First-principles data

crystal	space group	system	theory	remark	result
tetragonal TaMo4	I4/mmm	-	r2SCAN meta-GGA	-	DOS within ~0.4 eV of E_F 0.447 states/eV per atom
trigonal In3Ga5Se8	P3m1	neutral gallium vacancy defect (site 3 of 5), 64-atom supercell	rVV10	doubtful: the moment doesn't fit the electron count, so bands are partly filled on this k-mesh	theoretical E_gap (HOMO-LUMO) 0.000 eV